Calculated properties

At the r²SCAN+rVV10 level, hexamethyldisilazane adsorbed on bare (111) face of copper (in-plane cell area 0.88 nm²) (remark: crowded by its periodic images) shows a shortest adsorbate–surface H–Cu distance (H of the adsorbate, Cu of the surface) of 2.30 Å and a Bader charge of the adsorbate of -0.06 e. According to r²SCAN + T-matrix and Boltzmann transport, interstitial Fe (Feᵢ) in ZB gallium(III) arsenide (1×10^20 uncharged defects per cm³, each with 2 unpaired electrons) (remark: this method missed its lab check; leaves out scattering by the defect's spin or reorientation) has a κ_L at 200 K of 38.6 W/m·K, a κ_L at 400 K of 21.5 W/m·K and a κ_L at 600 K of 14.8 W/m·K. At the r²SCAN level, hydrogen interstitial in melt-quenched amorphous InGaZnO₄ (3 K/ps) (OH species in charge state +1, O–Ga bond length 1.84 Å, O–In bond length 2.12 Å, nonbonded H···O 1.67 Å to the next O) (remark: a learned potential made the glass; this method's wavenumbers just missed their lab check) shows a harmonic O–H stretch wavenumber of 2966 cm⁻¹, a d_O-H of 1.004 Å and a net charge on H by Bader partitioning of 0.64 e. At the HSE06 ΔSCF on r²SCAN+rVV10 geometries level, an O atom (bonded to 2 Si of the surface) of reacted MeSO3H (split into CH4O2S (with no bond to the surface) and O (on Si)) on Si(100)-(2×1), with one OH and one H on each dimer, and every OH on the same side of the row (coverage 0.85 per nm²) (remark: its lab check passed, but had no case like this; other products may be lower) shows an O 1s binding energy (referenced to the vacuum level of the adsorbate-free surface, calibrated to one measured line) of 535.64 eV. According to B2GP-PLYP-D3(BJ)//ωB97X-D3(BJ), electron-impact ion-pair formation from gas-phase TeH(SiH₃) producing TeH⁻ and SiH₃⁺ (remark: not checked against measurements) has a thermochemical threshold at 0 K of 8.70 eV. According to PBEsol, the band of the Mo-N stretch of N bonded to two Al and Mo (one mode per cell) at the reacting site after the step MoO2Cl2 → MoO2Cl* + Cl* on bare AlN(10-10) (0.9 nm² per periodic cell) (remark: not checked against measurements; the product may have lower forms; rough, from few k-points) has an in-plane IR intensity per cell (x + y) of 4.4 km/mol. According to r²SCAN, Si-terminated C54 TiSi2(010) with one adsorbed Cl atom per cell (cut with its top layer 0.72 Å above the next (Ti) layer, 163 Å² surface cell, with a the shortest axis and c the longest) (remark: the bare face reconstructs in this cell) has a mean interatomic distance of bonded Ti–Cl pairs linking added atoms and substrate of 2.26 Å. At the HISS level, Cl on O's site in amorphous In-Zn oxide (In:Zn = 2:1) (at an O site originally bonded to In at 2.13 Å, In at 2.17 Å, In at 2.18 Å, In at 2.24 Å, Fermi level at the conduction band minimum, against ½Cl2 and ½O2) (remark: a learned potential made the glass; not checked against measurements; one site in one model) shows an energy required to form the defect in charge state +1 of 1.84 eV.